{"compound": "zirconium zinc nitride Zr2ZnN", "space_group": "Cmcm", "method": "DFT (r2SCAN)", "formation energy [eV/atom]": -1.15}
{"compound": "InHf6N3", "space_group": "P21/m", "system": "(30-1) surface", "method": "DFT (PBEsol)", "work function [eV]": 4.01}
{"compound": "AuCd5", "space_group": "P-62m", "method": "DFT (r2SCAN)", "share of the equilibrium shape on {0001} [%]": 29.1}
{"compound": "MnTi3V8O28", "space_group": "R-3", "method": "DFT (r2SCAN)", "formation energy [eV/atom]": -2.64}
{"compound": "Mn3Co4Al", "space_group": "I4/mmm", "system": "(110) surface", "method": "DFT (r2SCAN)", "surface energy [J/m2]": 2.24}
{"compound": "Ca3SiO4Cl2", "space_group": "P21/c", "method": "DFT (r2SCAN)", "formation energy [eV/atom]": -3.17}
{"compound": "Ag8Mg3PdGa4F28", "space_group": "P1", "method": "DFT (r2SCAN)", "remark": "the magnetic order is undecided", "net magnetic moment [μB/atom]": 0.05}
{"compound": "Bi3TeS6", "space_group": "P21/m", "system": "(10-1) surface", "method": "r2SCAN+rVV10", "work function [eV]": 5.32}